Computed values

The (11$\bar{2}$0) facet of iron palladium (P$\bar{6}$m2) (8.2 Å slab) was studied in PBE, where its mean distance to the nearest neighbour equals 2.537 Å, its distance between the film's outermost nuclei equals 6.947 Å and its shortest distance between two atoms equals 2.461 Å.